Calculated properties

ZrWCu6 (space group Pmm2) by PW91 (remark: doubtful: it includes the strain energy of another functional's geometry) => formation energy per atom 0.10 eV/atom